When the reaction SiH2I2 → SiH2I* + I* (opening one of the surface's Si-Si bonds) on H/Si(100)-(2×1) at one H per dimer atom (1.18 nm² cell) is calculated with HSE06-D3(BJ)//r2SCAN+rVV10 (remark: r2SCAN+rVV10 missed its lab check on barriers), the activation barrier from the adsorbed state is 1.83 eV and the transition-state energy referenced to the reactants at infinite separation is 1.21 eV.
We ran r2SCAN+rVV10 on the reaction NH2* + BuSH → SBu* + NH3 (BuSH = butanethiol) on (101) surface of α-cristobalite SiO2 at a coverage of 4.9 NH2 nm⁻² (1.63 nm² cell) (remark: this method missed its lab check on barriers; a higher saddle may lie on the way; the slab has a lower form; the surface is metastable, as it has a lower form) and found that its activation barrier from the adsorbed state is 1.01 eV and its transition-state energy referenced to the reactants at infinite separation is 0.35 eV.